Calculated properties

Within r²SCAN, KNaPrTaO$_5$ in No. 129 is found to have a heat of formation of -2.95 eV per atom.

Holes in AlSiTe in R-3m was studied in HSE06 + spin-orbit coupling, where its peak τ-scaled power factor σS²/τ at room temperature equals 4.0 ×10¹⁰ W/(m K² s), its peak τ-scaled power factor σS²/τ at 600 K equals 11 ×10¹⁰ W/(m K² s) and its peak τ-scaled power factor σS²/τ at 900 K equals 18 ×10¹⁰ W/(m K² s).